DFT results

- PtBr2I2 (C2/m, #12), selenium replacing bromine, 1 out of 10: rVV10 total magnetic moment per cell 1.062 Bohr magnetons, maximum local spin moment 0.511 Bohr magnetons
- Al3BP3As (Pmm2, #25), silicon replacing phosphorus (next to 2 Al and 2 B), 1 out of 12: PBEsol (remark: doubtful: the moment doesn't fit the electron count, so bands are partly filled on this k-mesh) total magnetic moment per cell 0.556 Bohr magnetons, maximum local spin moment 0.085 Bohr magnetons
- stannite-type Cu2ZnGeTe4, vanadium replacing zinc, 1 out of 5: HSE06 (remark: doubtful) total magnetic moment per cell 1 Bohr magnetons
- AlBrI2 (Cm), neutral Al vacancy, 36-atom cell: rVV10 (remark: doubtful) total magnetic moment per cell 0.282 Bohr magnetons, maximum local spin moment 0.037 Bohr magnetons
- LiBaOH (P4/nmm, #129), neutral oxygen vacancy, 32-atom supercell: r2SCAN+D3(BJ) total magnetic moment per cell 0.000 Bohr magnetons, maximum local spin moment 0.000 Bohr magnetons
- Si2SSe3 (Cm, #8), arsenic replacing selenium (site 3 of 3), 1 out of 18: r2SCAN+rVV10 total magnetic moment per cell 1 Bohr magnetons, maximum local spin moment 0.379 Bohr magnetons
- Ta2O5 (Pmmn, #59), rhodium replacing tantalum, 25% Rh doping: r2SCAN (remark: doubtful: the moment doesn't fit the electron count, so bands are partly filled on this k-mesh) total magnetic moment per cell 0.556 Bohr magnetons, maximum local spin moment 0.226 Bohr magnetons
- In2Al4N5As (P3m1, #156), erbium replacing indium (site 2 of 2), 1 out of 8: r2SCAN (remark: doubtful) total magnetic moment per cell 2.898 Bohr magnetons, maximum local spin moment 2.869 Bohr magnetons